| Compound | Space group | Functional | Remark | Result |
|---|---|---|---|---|
| Al2Si | Cmcm, no. 63 | r²SCAN | - | E_form 0.03 eV/atom |
| Gd2SnO5 | Pnma | r2SCAN+rVV10 | the magnetic order is undecided | site magnetic moment (max.) 6.87 μB; spontaneous magnetization 0.00 T; FM stabilisation energy against the most favourable competing order -2 meV per magnetic atom |